Simulation summary

Calculations on substitutional Y on the Hf site in monoclinic ordered Hf₀.₅Zr₀.₅O₂ (No. 4) (ordered alloy) with r²SCAN yield a net atomic charge of Y from Bader analysis, defect charge state +1 of 2.23 e and a net atomic charge of Y from Bader analysis, defect charge state -1 of 2.25 e. With r²SCAN, we obtain for substitutional Y on the Al site in monoclinic ordered Sc₀.₁₂₅Al₀.₈₇₅N (No. 8) (alloy with ordered site occupancy, 2a crystallographic site with 4 adjacent nitrogen atoms, 1.91 Å away on average) a net atomic charge of Y from Bader analysis, defect charge state 0 of 1.98 e.